amorphous HfAl2O5, reaction Al-O + H2O → Al-OH + H-O of one molecule with one Al-O bond, at one 1.71 Å bond picked for a low transition state, with the attacked Al bonded to 4 O, and the leaving O to 2 Al and 1 Hf at angles of 123° and 128° to the bond, in the product | r2SCAN+rVV10 (remark: a learned potential made the glass; other bonds change too; the attacked bond doesn't fully break) | net atomic charge on the attacked Al (Bader): 2.50 e | Bader charge on the leaving O atom: -1.50 e | atoms-in-molecules (AIM) net charge of the molecule's oxygen: -1.52 e | QTAIM charge of the transferred H atom: 0.65 e
ferroelectric LiNbO3 in R3c, La on Li's site | DFT-HSE06 (remark: less sure for a partly filled d or f shell; the host's gap is unsure) | (+2/+1) CTL above the VBM: 4.35 eV | (+2/+1) CTL below the CBM: 0.88 eV
4H-carborundum, molybdenum replacing silicon, in its lowest form at each charge | DFT-HSE06 (remark: its two charges lie on unlike sites or axes; not checked against measurements) | defect level E(+2/+1) − Ev, hydrostatic strain with ΔV/V₀ = -1.5%: 0.544 eV | defect level E(+2/+1) − Ev, hydrostatic strain with ΔV/V₀ = +1.5%: 0.510 eV | Fermi level above EV at which the stable charge state changes between +2 and +1, with -2% biaxial strain in the (001) plane: 0.532 eV | Fermi level above EV at which the stable charge state changes between +2 and +1, with +2% biaxial strain in the (001) plane: 0.359 eV | defect level E(+2/+1) − Ev in the most stable orientation, uniaxially stressed along [100] to -1% strain: 0.460 eV | defect level E(+2/+1) − Ev in the most stable orientation, uniaxially stressed along [100] to +1% strain: 0.467 eV
polar dissociation of an isolated AlH2 molecule to AlH⁺ and H⁻ by electron impact | B2GP-PLYP-D3(BJ)//ωB97X-D3(BJ) (remark: not checked against measurements) | thermodynamic threshold energy at 0 K: 9.64 eV
interstitial chlorine in amorphous indium gallium zinc oxide (In:Ga:Zn = 2:2:1), at a site where it rests at charge -1 as a chloride ion, with Cl bonded to Zn at 2.40 Å, In at 2.54 Å, Fermi level at the conduction band minimum, against ½Cl2 | HISS (remark: a learned potential made the glass; not checked against measurements; one site in one model; includes a lasting rearrangement of the glass) | energy required to form the defect in charge state -1: -1.01 eV
polar orthorhombic (Pca21) Hf0.5Zr0.5O2 with Gd on 6.25% of the cation sites, Ge on 3.12% of the cation sites and compensating vacancies on 1.56% of the O sites, stress-free, one quasi-random Zr15Hf14Gd2GeO63 cell, uniform polarization reversal through the tetragonal structure | DFT-r2SCAN (remark: not checked against measurements) | ferroelectric switching energy barrier: 39.5 meV per formula unit | energy of the switched state referenced to the as-built state, dopants staying on the same sites: 23.0 meV per formula unit | Ps along c (ΔP/2): 43.4 μC/cm2
3-layer stack of MoSi2N4 in AbBcBbA BcCaCcB CaAbAaC stacking, sites lettered from the bottom, anions in capitals | r2SCAN+rVV10 | vdW gap d_vdW between layers 1 and 2 from the bottom (atomic plane to atomic plane): 2.994 Å | vdW gap d_vdW between layers 2 and 3 from the bottom (atomic plane to atomic plane): 2.993 Å
otherwise hydrogen-saturated 2×1 silicon (001) surface, band of the O-H stretch of OH bonded to Ge (one mode per cell) at the reacting site after the step H2O(g) → OH* + H* (at the two atoms of one dimer (bare Ge and bare Ge)), 2.4 nm² cell | r2SCAN+rVV10 (remark: the product may have lower forms) | harmonic vibrational frequency: 3780 cm⁻¹ | anharmonic vibrational frequency in the Morse approximation: 3593 cm⁻¹ | harmonic wavenumber after deuteration (H → D): 2752 cm⁻¹